Computed values

monoclinic BiSbTe₃ (P2/m, No. 10), tungsten replacing bismuth, ordered phase of the alloy by r²SCAN+rVV10 → nearest-neighbor W-Te distance (charge state +3) 2.71 Å, Δr(W) from the lattice site, q = +3 0.18 Å, nearest-neighbor W-Te distance (charge state 0) 2.78 Å, Δr(W) from the lattice site, q = 0 0.24 Å